{"formula": "LuCd3", "sg": "Cmcm, orthorhombic", "xc": "r²SCAN", "ε′(633 nm)": -7.6, "Im(ε) at 633 nm": 17}